{"compound": "clean W(110)", "system": "(cyclopentadienyl)trimethoxohafnium adsorbed on a full inhibitor layer of acetic acid (bound by AcOH → C2H3O2* + ½ H2; 7.4 per nm²), A = 1.48 nm² per cell", "method": "rev-vdW-DF2//r²SCAN+rVV10", "remark": "not checked against measurements", "non-dissociative adsorption energy (negative if bound) [eV]": -0.47}
{"compound": "amorphous Si3N4 with 4.3 NH2 and 4.3 NH per nm²", "system": "trimethylaluminium adsorbed, 1.16 nm² cell", "method": "ωB97M-V//r²SCAN+rVV10", "remark": "not checked against measurements; one patch of a glass that a learned potential made; the slab has a lower form", "non-dissociative adsorption energy (negative if bound) [eV]": -1.66}
{"compound": "OH-terminated amorphous SiO2 (4.1 OH nm⁻²)", "system": "tetrakis(dimethylamido)hafnium adsorbed on a full inhibitor layer of CF3COOH (bound by CF3COOH + OH* → C2O2F3* + H2O; 3.4 per nm²), less one molecule per cell,, A = 1.45 nm² per cell", "method": "rev-vdW-DF2//r²SCAN+rVV10", "remark": "not checked against measurements; one patch of a glass that a learned potential made; the slab has a lower form", "non-dissociative adsorption energy (negative if bound) [eV]": -0.59}
{"compound": "clean Ru(0001)", "system": "1,3-diisopropylimidazol-2-ylidene adsorbed, A = 1.01 nm² per cell", "method": "RPBE//r²SCAN+rVV10", "remark": "not checked against measurements; crowded by its periodic images", "non-dissociative adsorption energy (negative if bound) [eV]": -0.07}
{"compound": "OH-terminated amorphous Al2O3 (7.2 OH nm⁻²)", "system": "tricarbonyl(trimethylenemethane)ruthenium adsorbed on a full inhibitor layer of ethanol (bound by EtOH + OH* → C2H5O* + H2O; 5.4 per nm²), less one molecule per cell,, A = 1.11 nm² per cell", "method": "r²SCAN+rVV10", "remark": "not checked against measurements; one patch of a glass that a learned potential made; the slab has a lower form", "non-dissociative adsorption energy (negative if bound) [eV]": -0.75}
{"compound": "OH-terminated amorphous TiO2 (4.1 OH nm⁻²)", "system": "tricarbonyl(trimethylenemethane)ruthenium adsorbed on a full inhibitor layer of acetylacetone (enol) (bound by Hacac + OH* → C5H7O2* + H2O; 2.0 per nm²), less one molecule per cell,, A = 1.46 nm² per cell", "method": "rev-vdW-DF2//r²SCAN+rVV10", "remark": "not checked against measurements; one patch of a glass that a learned potential made", "non-dissociative adsorption energy (negative if bound) [eV]": -0.62}
{"compound": "amorphous HfO2 with 6.7 OH per nm²", "system": "MoO2Cl2 adsorbed on a full inhibitor layer of butanethiol (bound by BuSH + OH* → C4H9S* + H2O; 3.3 per nm²), less one molecule per cell,, 1.19 nm² cell", "method": "ωB97M-V//r²SCAN+rVV10", "remark": "not checked against measurements; one patch of a glass that a learned potential made", "non-dissociative adsorption energy (negative if bound) [eV]": -1.25}
{"compound": "clean TiN(100)", "system": "HfCl4 adsorbed on a full inhibitor layer of acetylacetone (enol) (bound by Hacac → C5H7O2* + ½ H2; 3.4 per nm²), A = 1.78 nm² per cell", "method": "r²SCAN+rVV10", "remark": "not checked against measurements", "non-dissociative adsorption energy (negative if bound) [eV]": -0.39}